{"formula": "beta-Si3N4", "case": "carbon–oxygen complex (C_{N}–O_{i}), charge +2, spin 1/2, on the N site with 3 Si at a mean 1.73 Å, about C1 symmetry, nucleus: O with 1 C at 1.38 Å and 2 Si at 1.78 to 1.81 Å, part of the defect, 1.38 Å from the atom with the most spin", "xc": "HSE", "net p spin on the atom (in its PAW sphere) [electrons]": 0.024}
{"formula": "m-HfO2", "case": "boron at an interstitial site (B_{i}), charge +2, spin 1/2, about C1 symmetry, nucleus: O with 4 Hf at 2.11 to 2.26 Å, 3.01 Å from the atom with the most spin", "xc": "HSE", "remark": "this charge is never the stable one", "net p spin on the atom (in its PAW sphere) [electrons]": 0.030}
{"formula": "α-quartz SiO2", "sg": "P3_221", "case": "native silicon interstitial (Si_{i}), charge +1, spin 1/2, about C1 symmetry, nucleus: O with 2 Si at 1.59 to 1.60 Å, 3.29 Å from the atom with the most spin", "xc": "HSE", "remark": "the state is in doubt", "net p spin on the atom (in its PAW sphere) [electrons]": 0.019}
{"formula": "alpha-Al2O3", "case": "germanium–hydrogen complex (Ge_{Al}–H_{i}), charge +1, spin 1/2, about C1 symmetry, nucleus: O with 3 Al at 1.84 to 1.96 Å and 1 Ge at 1.94 Å, 1.94 Å from the atom with the most spin", "xc": "HSE", "remark": "this charge is never the stable one", "net p spin on the atom (in its PAW sphere) [electrons]": 0.097}
{"formula": "InGaZnO4", "sg": "P2/m", "case": "oxygen-site selenium (SeO), Ga and Zn ordered in rows, charge +3, spin 1/2, on the O site with 1 Ga and 3 In at a mean 2.15 Å, about C1 symmetry, nucleus: O with 1 Zn at 2.00 Å, 2 In at 2.18 to 2.19 Å and 1 Se at 2.28 Å, 2.28 Å from the atom with the most spin", "xc": "HSE", "remark": "this charge is never the stable one", "net p spin on the atom (in its PAW sphere) [electrons]": 0.276}
{"formula": "β-Ga2O3", "sg": "C2/m", "case": "vacancy of Ga next to interstitial H, charge -1, spin 1/2, on the Ga site with 4 O at a mean 1.84 Å, about Cs symmetry, nucleus: O with 2 Ga at 1.98 Å, with the most spin", "xc": "HSE", "net p spin on the atom (in its PAW sphere) [electrons]": 0.733}
{"formula": "m-ZrO2", "case": "zirconium-site germanium (GeZr), charge +1, spin 1/2, about C1 symmetry, nucleus: O with 3 Zr at 2.14 to 2.21 Å, with the most spin", "xc": "HSE", "net p spin on the atom (in its PAW sphere) [electrons]": 0.635}
{"formula": "cassiterite (SnO2)", "case": "tin-site vacancy (VSn), charge -2, spin 1, about Ci symmetry, nucleus: O with 2 Sn at 2.07 to 2.10 Å, with the most spin, mean of 2 alike", "xc": "HSE", "remark": "this charge is never the stable one", "net p spin on the atom (in its PAW sphere) [electrons]": 0.726}
{"formula": "hafnon (HfSiO4)", "case": "silicon-site aluminum (AlSi), charge +1, spin 1, about C2 symmetry, nucleus: O with 1 Al at 1.79 Å and 2 Hf at 2.19 to 2.36 Å, with the most spin, mean of 2 alike", "xc": "HSE", "remark": "a lower, rearranged state exists", "net p spin on the atom (in its PAW sphere) [electrons]": 0.669}
{"formula": "anatase TiO2", "case": "titanium-site copper (CuTi), charge +1, spin 2, about Cs symmetry, nucleus: O with 1 Cu at 2.04 Å and 2 Ti at 2.08 to 2.15 Å, 2.04 Å from the atom with the most spin", "xc": "HSE", "remark": "a lower, rearranged state exists", "net p spin on the atom (in its PAW sphere) [electrons]": 0.805}
{"formula": "rutile GeO2", "sg": "P4_2/mnm", "case": "germanium-site vacancy (VGe), charge -3, spin 1/2, about C1 symmetry, nucleus: O with 3 Ge at 1.87 to 1.91 Å, 2.67 Å from the atom with the most spin", "xc": "HSE", "net p spin on the atom (in its PAW sphere) [electrons]": 0.014}
{"formula": "HfZrO4", "sg": "Pc", "case": "hafnium–oxygen divacancy (VHf–VO), polar orthorhombic phase, Hf and Zr in alternate (001) planes, charge -3, spin 1/2, on the O site with 2 Hf and 1 Zr at a mean 2.11 Å, about C1 symmetry, nucleus: O with 2 Hf at 2.05 to 2.25 Å and 2 Zr at 2.15 to 2.27 Å, 5.44 Å from the atom with the most spin", "xc": "HSE", "net p spin on the atom (in its PAW sphere) [electrons]": 0.006}
{"formula": "wurtzite AlN", "sg": "P63mc", "case": "interstitial C, charge +3, spin 1/2, about C3v symmetry, nucleus: N with 4 Al at 1.85 to 1.92 Å, 4.54 Å from the atom with the most spin, mean of 3 alike", "xc": "HSE", "remark": "this charge is never the stable one; a lower, rearranged state exists", "net p spin on the atom (in its PAW sphere) [electrons]": 0.005}
{"formula": "diamond cubic Si", "sg": "Fd-3m", "case": "vacancy of Si next to interstitial O, charge +1, spin 1/2, about C2v symmetry, nucleus: O with 2 Si at 1.71 Å, part of the defect, 3.23 Å from the atom with the most spin", "xc": "HSE", "net p spin on the atom (in its PAW sphere) [electrons]": 0.012}
{"formula": "cubic Y2O3", "sg": "Ia-3", "case": "oxygen-site nitrogen (NO), charge +2, spin 1/2, about C1 symmetry, nucleus: N with 1 O at 1.38 Å and 3 Y at 2.30 to 2.58 Å, part of the defect and with the most spin", "xc": "HSE", "net p spin on the atom (in its PAW sphere) [electrons]": 0.445}
{"formula": "Si2N2O", "sg": "Cmc2_1", "case": "oxygen–vacancy complex (ON–VN), charge +1, spin 1/2, about C1 symmetry, nucleus: O with 2 Si at 1.62 to 1.65 Å, 3.94 Å from the atom with the most spin", "xc": "HSE", "remark": "this charge is never the stable one", "net p spin on the atom (in its PAW sphere) [electrons]": 0.012}
{"formula": "B4 ZnO", "case": "nitrogen–vacancy complex (NO–VZn), charge 0, spin 1/2, about C1 symmetry, nucleus: N with 1 O at 1.37 Å and 2 Zn at 1.99 Å, part of the defect and with the most spin", "xc": "HSE", "remark": "this charge is never the stable one", "net p spin on the atom (in its PAW sphere) [electrons]": 0.470}
{"formula": "c-BN", "case": "hydrogen at an interstitial site (H_{i}), charge 0, spin 1/2, about C3v symmetry, nucleus: N with 4 B at 1.51 to 1.57 Å, 1.51 Å from the atom with the most spin, mean of 3 alike", "xc": "HSE", "net p spin on the atom (in its PAW sphere) [electrons]": -0.002}
{"formula": "wurtzite GaN", "sg": "P6_3mc", "case": "gallium-site cobalt (CoGa), charge 0, spin 2, about Cs symmetry, nucleus: N with 1 Co at 1.94 Å and 3 Ga at 1.94 to 1.96 Å, 1.94 Å from the atom with the most spin", "xc": "HSE", "net p spin on the atom (in its PAW sphere) [electrons]": 0.128}